Calculated properties

Within LDA, ordered Ga₀.₅Al₀.₅As (Cm) (+2% biaxial strain in the (001) plane, other dimensions held) is found to have a theoretical minimum direct band gap of 0.497 eV.
ZrSiC2 (P3m1) was studied in HSE06, where its theoretical minimum direct band gap equals 1.344 eV.